Simulation summary

1. NaMoO<sub>2</sub> in No. 166, +1.5% equibiaxial strain in (11-20): DFT (LDA) density of states within about 0.2 eV of the Fermi level 0.269 states/eV per atom, mean Fermi velocity 6.202 10⁵ m/s
2. In<sub>2</sub>Al<sub>2</sub>PSbAs<sub>2</sub> in No. 5: PBEsol+D3(BJ) electron effective mass 0.05 electron masses
3. Ru4CoPtNi2 in P4/mmm: MACE-MPA-0 (machine-learned potential) (remark: without LO-TO splitting) highest zone-center phonon 231 cm⁻¹
4. YAg<sub>3</sub>Si<sub>2</sub> in No. 191: PET-OMat-S (machine-learned potential) formation energy -0.07 eV per atom